{"formula": "Sr(OH)F", "sg": "Pnma", "xc": "DD-r²SCANH with spin-orbit coupling", "calculated VBM–CBM gap [eV]": 9.83}
{"formula": "trigonal TlCrS2", "sg": "#164", "xc": "r²SCAN+rVV10", "density [g/cm^3]": 6.49, "energy relative to competing phases [meV/atom]": 5, "cohesive energy (E_coh) [eV/atom]": 3.91}